InP(110) (F-43m)/AlAs(110) (F-43m) interface by r2SCAN+rVV10 with dielectric-dependent hybrid r2SCAN band edges -> valence offset (film less substrate) 0.27 eV